Ca2MgPd2 (Immm)
functional: HSE06 hybrid DFT
remark: doubtful: it includes the strain energy of another functional's geometry
energy of formation: -0.7 eV per atom

Sr2AuCu (P21/m), (100) surface, 11.5 Å film
functional: DFT-LDA
density of states within about 0.2 eV of the Fermi level: 0.494 states/eV per atom

USeTe (Pnma), neutral U vacancy, 24-atom cell, from the pure elements
functional: MACE-MPA-0 (machine-learned potential)
defect formation energy: 2.7 eV

Ba5Co5O14 (P-3m1), S substituting for O (site 1 of 3), 1 in 14
functional: WC
net spin moment of the cell: 11 μB
largest spin moment on one atom: 2.657 μB

TlBiSSe (R3m, #160), platinum at the thallium position (PtTl), 1 in 7
functional: PET-OMAD-S (machine-learned potential)
substitution energy: 1.6 eV

La3Ni3Ge2 (Cmcm), (110) surface, 7.8 Å film
functional: HSE06 hybrid DFT
density of states within about 0.2 eV of the Fermi level: 0.424 states/eV per atom

CdHgSSe (P3m1, #156), aluminum at the mercury position (AlHg) (next to 1 S and 3 Se), 12.5% Al
functional: HSE06 hybrid DFT
calculated widest gap near the Fermi level: 0.879 eV
calculated gap between filled and empty levels: 0.000 eV

SnSiTe₃ (P-1, #2)
functional: r2SCAN meta-GGA
lattice constant a: 4.126 Å
lattice constant b: 8.000 Å
lattice constant c: 10.97 Å

Co₂NiPtCu₆ (Pm, #6)
functional: AM05
density of states within about 0.4 eV of the Fermi level: 0.779 states/eV per atom
spin polarisation near the Fermi level: -40.76 %
largest spin moment on one atom: 1.607 μB

LuPtSn (P31m), neutral Pt-on-Sn antisite, 27-atom cell
functional: r2SCAN+D3(BJ)-ATM+SOC
density of states within about 0.4 eV of the Fermi level: 0.434 states/eV per atom

CsK₂AsO₄ (I-42m, #121)
functional: r2SCAN meta-GGA
volume: 20 Å³ per atom

(100)-oriented Hf₃CoGe₂ surface (Pnma, #62), 5.3 Å film
functional: r2SCAN meta-GGA
density of states within about 0.2 eV of the Fermi level: 0.760 states/eV per atom

Sr3Au2Sn (P4/mmm), (101) surface, 3.6 Å film
functional: HSE06 hybrid DFT
remark: doubtful: it includes the strain energy of another functional's geometry
surface energy: 0.7 J/m²

orthorhombic MnAl₆, lithium at the aluminum position (LiAl) (site 1 of 3), 1 in 24
functional: r2SCAN meta-GGA
density of states within about 0.4 eV of the Fermi level: 0.384 states/eV per atom

Pd₆Ag₅Bi (Cmmm, #65)
functional: GGA-PBEsol
lowest optical phonon at the zone centre (negative if imaginary): 73.16 cm⁻¹

Ba3Mg2 (P4/mmm), (101) surface, 8.4 Å film
functional: HSE03
density of states within about 0.2 eV of the Fermi level: 1.179 states/eV per atom

AsS₂ (C2, #5), 2D form, 2 layers
functional: r2SCAN+D3(BJ)
remark: doubtful: the cells may differ in a second way, such as a distortion that only some of them made, so their differences needn't come from the stated change
electron affinity: 3.6 eV

Cd₂SnO₄ (Pbam, #55), neutral aluminum interstitial (Alᵢ), 28-atom cell
functional: HSE06 hybrid DFT
calculated widest gap near the Fermi level: 0.814 eV
calculated gap between filled and empty levels: 0.000 eV

Cu2HgSiSe4 (Pmn21), Mo substituting for Cu, 1 in 8
functional: GGA-PBEsol
calculated gap between filled and empty levels: 0.000 eV

AsNbO₄ (P2₁, #4), neutral vacant arsenic site (VAs), 24-atom cell
functional: r2SCAN meta-GGA
net spin moment of the cell: 1 μB
largest spin moment on one atom: 0.135 μB

VPt₇ (I4/mmm, #139)
functional: GGA-PBEsol
elastic constant C13: 230.1 GPa
elastic constant C33: 379.9 GPa
elastic constant C44: 112.4 GPa
largest spin moment on one atom: 0.589 μB
Poisson's ratio (Hill average): 0.346
longitudinal speed of sound in a polycrystal: 4.538 km/s

Ni₆In₂SnSb (P-6m2, #187), neutral antimony antisite on the indium site (SbIn), 30-atom cell, from the pure elements
functional: r2SCAN meta-GGA
defect formation energy: -0.5 eV

BaRh₂Si₉ (P-1, #2), neutral vacant rhodium site (VRh) (site 1 of 2), 48-atom cell, from the pure elements
functional: GGA-PBEsol
defect formation energy: 4.2 eV

Cs2Rb2OBr2 (I4/mmm)
functional: HSE06 hybrid DFT
energy of mixing from Rb4OBr2 and Cs4OBr2 in the I4/mmm structure: -27.41 meV/atom

LaLu₃Cr₄C₂Si₄ (Amm2, #38)
functional: PET-OMat-S (machine-learned potential)
bulk modulus: 104 GPa

SnGeIn₄Se₈ (R3m, #160)
functional: r2SCAN meta-GGA
lattice constant a: 8.142 Å
lattice constant c: 20.48 Å

Ti₂RuRh (Fm-3m, #225)
functional: r2SCAN meta-GGA
lattice constant a: 6.150 Å
density: 8.557 g/cm³
mean distance to the nearest neighbour: 2.663 Å
shortest distance between two atoms: 2.663 Å

BaH₂O₇Br₂ (C2/c, #15), neutral argon interstitial (Arᵢ), 24-atom cell, from the pure elements
functional: GGA-PBEsol
defect formation energy: 1.0 eV

Ba₅Ga₅Si (P-6m2, #187), neutral vacant gallium site (VGa) (4-fold site), 33-atom cell
functional: HSE06 hybrid DFT
density of states within about 0.4 eV of the Fermi level: 0.265 states/eV per atom

Zr₄FeNi (I422, #97)
functional: HISS
density of states within about 0.4 eV of the Fermi level: 0.622 states/eV per atom

(100)-oriented Li₂TlAsS₄ surface (I-42m, #121), 9.9 Å film
functional: r2SCAN+SOC
electron affinity: 4.1 eV

MgIr₄Zn₂Ga (P4/mmm, #123), germanium at the gallium position (GeGa), 1 in 4
functional: GAM
density of states within about 0.4 eV of the Fermi level: 0.525 states/eV per atom